Calculated properties

PBEsol ΔSCF on r2SCAN+rVV10 geometries predicts that an N atom (in C6H16HfN2; bonded to 2 C and Hf; one of 2 alike) of the adsorbed product of the step O-H* + O-Hf(NEtMe)3* → (O)2Hf(NEtMe)2* + HNEtMe (earlier: Hf(NEtMe)4 binds at O-H and loses NEtMe as HNEtMe) on amorphous SiO2 with 4.1 OH per nm² (coverage 0.69 per nm²) (remark: its lab check passed, but had no case like this; one small patch, and a learned potential made the glass; the surface is metastable, as it has a lower form; the product may have lower forms) has a N 1s core ionization energy (relative to the vacuum level of the surface with no adsorbate, calibrated using one experimental peak) of 403.40 eV.

PBEsol ΔSCF on r2SCAN+rVV10 geometries gives a surface N atom (bonded to 2 H and Si, and to Si of the adsorbate; donating an H bond to N; level with the adsorbate-free surface's top heavy atom) beside the adsorbed product of the step N-H* + N-Si(SiCl3)Cl2* → (N)2Si(SiCl3)Cl* + HCl (earlier: Si2Cl6 binds at N-H and loses Cl as HCl; SiCl3 = trichlorosilyl) on β-Si3N4(0001) with 6.0 NH2 and 6.0 NH per nm² (coverage 0.67 per nm²) (remark: its lab check passed, but had no case like this; the product may have lower forms) a N 1s core ionization energy (relative to the vacuum level of the surface with no adsorbate, calibrated using one experimental peak) of 402.62 eV and a N 1s core-level shift with respect to the substrate line of 2.06 eV.